DFT results

α-gallium sesquioxide, Sb_Ga
functional: DD-RSH-CAM
d_NN(Sb–O) at q = +2: 1.93 Å
displacement of Sb from the lattice site in charge state +2: 0.09 Å
d_NN(Sb–O) at q = 0: 2.17 Å
displacement of Sb from the lattice site in charge state 0: 0.17 Å